{"formula": "La2AuGa", "sg": "Amm2, no. 38", "xc": "DFT (r2SCAN)", "gallium 4s occupation number per atom": 1.2, "centre of gravity of the occupied Ga 4s states with respect to the Fermi energy [eV]": -5.83, "gallium 4p occupation number per atom": 2.3, "centre of gravity of the occupied Ga 4p states with respect to the Fermi energy [eV]": -1.32}
{"formula": "KCuPuTe3", "sg": "Cmcm, no. 63", "xc": "r2SCAN+rVV10", "potassium 3p occupation number per atom": 6.0, "occupied K 3p band center relative to the valence band maximum [eV]": -13.96, "copper 3d occupation number per atom": 9.8, "occupied Cu 3d band center relative to the valence band maximum [eV]": -2.17, "plutonium 6d occupation number per atom": 2.5, "plutonium 5f occupation number per atom": 5.2}
{"formula": "HgRh2Se4", "sg": "Fd-3m, no. 227", "xc": "DFT (r2SCAN)", "mercury 5d occupation number per atom": 9.9, "occupied Hg 5d band center relative to the valence band maximum [eV]": -7.01, "rhodium 4d occupation number per atom": 8.0, "occupied Rh 4d band center relative to the valence band maximum [eV]": -2.38, "selenium 4p occupation number per atom": 4.4, "occupied Se 4p band center relative to the valence band maximum [eV]": -3.25}
{"formula": "Mg3Co4Si4", "sg": "I-43m, no. 217", "xc": "DFT (r2SCAN)", "cobalt 3d occupation number per atom": 8.1, "centre of gravity of the occupied Co 3d states with respect to the Fermi energy [eV]": -2.03, "silicon 3p occupation number per atom": 3.3, "centre of gravity of the occupied Si 3p states with respect to the Fermi energy [eV]": -3.64}
{"formula": "MnNi12In3", "sg": "P4/mmm, no. 123", "xc": "DFT (r2SCAN)", "indium 5p occupation number per atom": 2.5, "centre of gravity of the occupied In 5p states with respect to the Fermi energy [eV]": -4.06}
{"formula": "CaRh2Si", "sg": "P63/mmc", "xc": "DFT (r2SCAN)", "rhodium 4d occupation number per atom": 8.6, "centre of gravity of the occupied Rh 4d states with respect to the Fermi energy [eV]": -2.52, "silicon 3p occupation number per atom": 2.8, "centre of gravity of the occupied Si 3p states with respect to the Fermi energy [eV]": -3.98}
{"formula": "SrAg3Zn2", "sg": "Cmcm", "xc": "DFT (r2SCAN)", "silver 4d occupation number per atom": 9.9, "centre of gravity of the occupied Ag 4d states with respect to the Fermi energy [eV]": -5.14, "zinc 3d occupation number per atom": 10, "centre of gravity of the occupied Zn 3d states with respect to the Fermi energy [eV]": -7.56}
{"formula": "Rb3KZn2Sn2", "sg": "Pm, no. 6", "xc": "DFT (r2SCAN)", "rubidium 4p occupation number per atom": 6.0, "occupied Rb 4p band center relative to the valence band maximum [eV]": -12.63, "potassium 3p occupation number per atom": 6.0, "occupied K 3p band center relative to the valence band maximum [eV]": -15.45, "zinc 3d occupation number per atom": 10, "occupied Zn 3d band center relative to the valence band maximum [eV]": -7.14}
{"formula": "C13H7Cl2N2O2", "sg": "P-1, no. 2", "xc": "r2SCAN+rVV10", "carbon 2p occupation number per atom": 2.7, "occupied C 2p band center relative to the valence band maximum [eV]": -5.37, "hydrogen 1s occupation number per atom": 0.7, "occupied H 1s band center relative to the valence band maximum [eV]": -6.19, "oxygen 2p occupation number per atom": 4.4, "occupied O 2p band center relative to the valence band maximum [eV]": -3.55}
{"formula": "La4AuBr5", "sg": "C2/m, no. 12", "xc": "r2SCAN+rVV10", "bromine 4p occupation number per atom": 5.3, "centre of gravity of the occupied Br 4p states with respect to the Fermi energy [eV]": -5.32}
{"formula": "CH3O3PPb", "sg": "R-3, no. 148", "xc": "r2SCAN+rVV10", "carbon 2p occupation number per atom": 3.6, "occupied C 2p band center relative to the valence band maximum [eV]": -4.37, "phosphorus 3p occupation number per atom": 1.2, "occupied P 3p band center relative to the valence band maximum [eV]": -4.78, "oxygen 2p occupation number per atom": 5.0, "occupied O 2p band center relative to the valence band maximum [eV]": -2.59}
{"formula": "PbBi4Te7", "sg": "P-3m1, no. 164", "xc": "r2SCAN+rVV10", "lead 6s occupation number per atom": 1.9, "occupied Pb 6s band center relative to the valence band maximum [eV]": -7.73, "lead 6p occupation number per atom": 1.8, "bismuth 6s occupation number per atom": 2.0, "occupied Bi 6s band center relative to the valence band maximum [eV]": -10.88, "bismuth 6p occupation number per atom": 2.6}